First-principles data

compound  symmetry  functional  remark  energy of mixing from RuPdO4 and RuPtO4 in the Cmmm structure [meV/atom]
ruthenium palladium platinum oxide (Ru₂PdPtO₈)  Immm, orthorhombic  DFT-HSE06  doubtful: the cell and its end members may not have kept one structure  42.48